[r2SCAN] Ca2BiVO6 (Cmc2_1): flatness of the Wulff construction = 1.145, Wulff-averaged surface energy = 0.72 J m-2
[r2SCAN+rVV10] CsAsSe3 (P2_1/c): mass density = 4.36 g/cc, decomposition energy (negative if stable) = 41 meV atom⁻¹, atomization energy per atom = 2.96 eV/atom
[r2SCAN] Ru3Ir (Fm-3m): largest local moment = 1.40 Bohr magnetons, magnetic polarization J = 1.01 T, Fermi-level spin polarization magnitude = 17 %, energy advantage of parallel spin alignment over the best alternative arrangement = 31 meV per magnetic atom
[r2SCAN+U] PbTi2O5 (Pmmn): E_f = -2.79 eV/atom
[r2SCAN] RbCu2TaSe4 (Ama2): clamped-ion permittivity ε∞ computed with the r2SCAN functional = 5.20
[r2SCAN+rVV10] BiCdO3 (R3): total magnetic moment per atom = 0.00 μB per atom
[r2SCAN+rVV10] Tl3UF7 (Cm): E_f = -2.88 eV/atom
[r2SCAN+U] BaV3O8 (P2_1/m), (1 0 -1) face: VBM depth below vacuum = 6.27 eV
[r2SCAN] Pd5Se8 (P-1): E_f = -0.28 eV/atom
[r2SCAN] SrBiFeTiO6 (R3): bulk modulus = 120 GPa
[r2SCAN+rVV10] CuGaSnS4 (Imma), (1 1 0) face: semilocal ionization energy = 5.73 eV, EA (semi-local DFT) = 4.75 eV
[r2SCAN+rVV10, without spin-orbit coupling, averaged at 300 K, over all directions] YCuTe2 (P3m1): average effective mass of holes = 0.44 mₑ
[r2SCAN+rVV10] MgGa2Se4 (R-3m), (0001) face: specific surface energy = 0.12 J m-2
[r2SCAN+rVV10] LaAgSb2 (P4/nmm): modulus of elasticity in shear = 35 GPa, modulus of elasticity = 90 GPa
[HSE06] Pb4Sn11TaTe16 (Cm): calculated electronic band gap = 0.00 eV
[r2SCAN] Zr2SiAsPo2 (P-4m2): modulus of elasticity in shear = 23 GPa, modulus of elasticity = 58 GPa
[r2SCAN] TmNi3Ga2 (P6/mmm), (10-10) face, ISPIN = 1: specific surface energy = 1.87 J m-2
[the study of a defect (r2SCAN+rVV10, against HSE06's band edges)] ordered Mg0.75Hg0.25Te (P-43m), H in an interstitial position (H_{i}): defect formation enthalpy at mid-gap EF under the growth conditions most favourable to the defect = 1.55 eV
[r2SCAN] orthorhombic Al2W3O12: E_f = -2.59 eV/atom
[r2SCAN+rVV10] ZnBeTe2 (P-4m2), neutral Te vacancy defect (Vac_{Te}): net magnetic moment of the vacancy supercell relative to the pristine supercell = 0.00 Bohr magnetons
[the study of adsorption in HSE06 (starting from r2SCAN's structures)] AgZn2InS4 (I-42m), (1 0 1) face: CO adsorption energy (HSE06) = -0.37 eV
[r2SCAN+rVV10] Bi2MgTiO6 (R3): V/N = 12.4 Å^3/atom
[DD-r2SCANH with spin-orbit coupling] ordered In0.875Al0.125As (F-43m): calculated electronic band gap = 0.66 eV
[r2SCAN] VMnFe4Si2 (R-3m): bulk modulus = 243 GPa
[r2SCAN] LaNiAsH (P4/nmm), (102) surface, no spin: specific surface energy = 0.91 J m-2
[r2SCAN] InSb3F18 (P-3c1): mass density = 4.38 g/cc, decomposition energy (negative if stable) = -23 meV atom⁻¹, atomization energy per atom = 3.67 eV/atom
[r2SCAN] SnS2 (Fd-3m): modulus of elasticity in shear = 30 GPa, modulus of elasticity = 73 GPa
[r2SCAN+U+rVV10] GdV2O4 (Fddd), (1 1 1) face (remark: may be polar): specific surface energy = 1.72 J m-2
[r2SCAN+DMFT at 600 K with a fixed double counting] Mn3Sn2Ge (P6/mmm), double counting: fixed, kelvin: 600: DMFT magnetic-ion character of the band-edge states (lesser of the two edge values, 0 if there is no gap or a broad band defines it) = 0.00 %
[r2SCAN+rVV10] Ni5Ir (C2/m): total magnetic moment per atom = 0.81 μB per atom
[r2SCAN+rVV10] HgIn2Se3 (C2/m): total magnetic moment per atom = 0.00 μB per atom
[r2SCAN] LaIn17Al6O36 (P1): mass density = 6.52 g/cc, decomposition energy (negative if stable) = 51 meV atom⁻¹, atomization energy per atom = 5.05 eV/atom